Compound & System & Method & Remark & Result \\
\hline
MFM capacitor of tetragonal (P4mm) KNbO3 (001) with its Co-terminated CoAl(001) top and bottom electrodes shorted & 16 cation planes thick, ending in NbO2 below and KO above, CsCl-type CoAl strained to fit the film, abrupt single-domain model, polarized toward the top interface & PBEsol on r²SCAN+rVV10 geometries & the same calculation in HSE06 missed its lab check; carriers spilled into the film in r2SCAN+rVV10, so barriers and fields reflect a pinned band edge, not the interface & Φn (P pointing away from the interface) 0.29 eV; electron SBH at the interface on the head side of the polarization vector -0.24 eV; hole Schottky barrier height with polarization pointing away from the interface 1.26 eV; p-type Schottky barrier with polarisation pointing towards the interface 1.78 eV \\
a shorted capacitor of tetragonal (P4mm) BaTiO3 (001) on SrO-ended SrRuO3(001) and under Ag(001) & 17 cation planes thick, ending in TiO2, cubic perovskite SrRuO3 and fcc Ag strained to fit the film, abrupt single-domain model, polarized away from the top interface, reached by spontaneous reversal from the opposite polarity, at the interface that the polarization points toward & r²SCAN+rVV10 & not checked against measurements & area-normalised count of contacts from film titanium to electrode strontium 25.4 per nm²; smallest interatomic separation between film-side Ti and electrode-side Sr 3.41 Å; avg. contact length, film Ti to electrode Sr 3.41 Å; area-normalised count of contacts from film barium to electrode strontium 6.4 per nm²; smallest interatomic separation between film-side Ba and electrode-side Sr 4.00 Å; avg. contact length, film Ba to electrode Sr 4.00 Å \\
Si substituting for Sc at the coincidence interface of Al3Sc(111) with Si-terminated 3C-SiC(111) & one solute atom per 1.16 nm², matched at 4:13 surface cells, rotated by 13.9°, SiC strained by 4.1% and 4.1% & r2SCAN & not checked against measurements; an idealized interface, with no sites tried inside the SiC; the conductor would break within itself first & free surface segregation energy, bulk Al3Sc substitutional site → Al3Sc fracture surface (negative when surface-bound) -1.04 eV \\
m-ZrO2 & vanadium incorporated on the Zr sublattice, charge -1, spin 1, about C1 symmetry, nucleus: O with 2 Zr at 2.03 to 2.05 Å and 1 V at 2.05 Å, 2.05 Å from the atom with the most spin & r²SCAN on HSE06 geometries & - & Voronoi spin population of the atom 0.006 electrons \\
amorphous HfO2 with a surface OH density of 6.7 nm⁻² & C atom (in C9H17N2Zr; bonded to H, 2 C and Zr; one of 5 alike) of the adsorbed product of the step O-H* + ZrCp(NMe2)3 → O-Zr(C5H5)(NMe2)2* + HNMe2, coverage 0.84 per nm² & r²SCAN+rVV10 & one small patch, and a learned potential made the glass; the product may have lower forms & interatomic distance between bonded C and H atoms 1.08 Å; bond length d(C-C) 1.41 Å; interatomic distance between bonded C and Zr atoms 2.62 Å; height z (z = 0 at the top heavy atom of the adsorbate-free surface) 2.7 Å \\
cyclo[CH(O)CHCH2CH2CHCH](ads) on Ir(100) & - & RPBE//rev-vdW-DF2 & the same calculation in rev-vdW-DF2 missed its lab check & energy of formation from H2O(g), CH4(g) and H2(g) 7.08 eV \\
V_Si + 4H complex near the amorphous SiO2/amorphous InGaZnO4 interface & 1.8 Å into the amorphous SiO2 from interface 1 & HISS & one site in one model; includes a wider rearrangement of the stack; an unsure charge correction; not checked against measurements & total energy gain from adding 4 free H atoms, with the Fermi level at the bottom of the conduction band of amorphous InGaZnO4 14.28 eV \\
adsorbate-free Rh (111) facet & C atom (bonded to O and 3 C) of intact adsorbed tBuOH, coverage 1.01 per nm² & PBEsol ΔSCF on r²SCAN+rVV10 geometries & not checked against measurements & core-level C 1s binding-energy shift (relative to C bonded to O and 3 C in gaseous tBuOH, after adding the adsorbate-free surface's work function) -0.40 eV \\
PF3 adsorbed on Si-terminated MnP-type RhSi(011) (axes b < a < c) precovered with 15.2 Si per nm² & 1.58 nm² cell & rev-vdW-DF2 & this method missed its lab check on clean surfaces & adsorption energy E_ads (negative = bound) -0.33 eV \\
gas-phase formation of Mo(NH2)3F3 and HF from Mo(NH2)2F4 and NH3 by protonolysis & - & PBE0-D3(BJ)//ωB97X-D3(BJ) & the same calculation in ωB97M-V missed its lab check on activation energies & Δ‡H at 298 K (singlet PES, referenced to separated reactants) 44.9 kJ mol⁻¹ \\
bare AlN(10-10) & ordered monolayer of the thiol C6H6S (R-SH → RS* + H*, R = phenyl, H* on a surface anion), 4.32 molecules per nm², 2 per cell & r²SCAN+rVV10 on rev-vdW-DF2 geometries & this kind of calculation missed its lab check; such changes were mostly too negative & coating-induced work function change Δφ from the vacuum level shift under flat-band conditions -0.23 eV \\
Si(100)-(2×1):H,OH with one of each on every dimer and all OH along the same edge of the row & surface O atom (bonded to Si, and to Si of the adsorbate; level with the adsorbate-free surface's top heavy atom) beside the adsorbed product of the step O-H* + SiH2(NEt2)2 → O-SiH2(NEt2)* + HNEt2, coverage 0.85 per nm² & r²SCAN ΔSCF on r²SCAN+rVV10 geometries & its lab check passed, but had no case like this; the surface is metastable, as it has a lower form; the product may have lower forms & O 1s binding energy (referenced to the vacuum level of the adsorbate-free surface, calibrated to one measured line) 536.19 eV \\